Computed values

Compound, System, Method, Remark, Activation energy from the adsorbed state [eV], "Effective barrier (largest energy rise from an earlier to a later state along the pathway, including desorption) [eV]"
amorphous SiO2 with a surface F coverage of 4.1 nm⁻², "etch step (*O)2SiF2 + HF(g) + HF(g) → (*O)SiF3 + *OH + HF(g) (HF breaking the Si-O back bond, with a second HF as the proton's relay), 1.45 nm² slab cell, reaction at the Si with starting bonds of 1.56 and 1.58 Å to F and 1.60 and 1.61 Å to O, of which the 1.61 Å one is cleaved", HSE06-D3(BJ)//r²SCAN+rVV10 with a CCSD(T) cluster correction, "r2SCAN+rVV10 missed its lab check on barriers; a lower adsorbed state, with the proton already passed, may exist; one patch of a glass that a learned potential made; one site of one small amorphous model; the surface is metastable, as it has a lower form", 0.95, 0.95